Computed values

BaB2O4 (R3c), +2% uniaxial strain along [0001], other dimensions held by DFT (r2SCAN) => average distance from each atom to its closest neighbor 1.533 Å, shortest O–X distance (X in the first shell) 1.318 Å, distance from O to its farthest first-shell neighbor 1.415 Å
CoRuCuAl2 (P4mm), +1.8% shear strain between [001] and [100] by DFT (r2SCAN) => average distance from each atom to its closest neighbor 2.483 Å, shortest Cu–X distance (X in the first shell) 2.485 Å, distance from Cu to its farthest first-shell neighbor 3.147 Å